Mg3Au3Ga8 in Immm by DFT (r2SCAN) -> hyperbolic bandwidth 0.00 eV, mean imaginary dielectric constant ε₂ due to interband transitions at wavelengths of 800 to 2500 nm 54
Rh2ZnB in R3m by DFT (r2SCAN) -> hyperbolic bandwidth 0.00 eV, mean imaginary dielectric constant ε₂ due to interband transitions at wavelengths of 800 to 2500 nm 16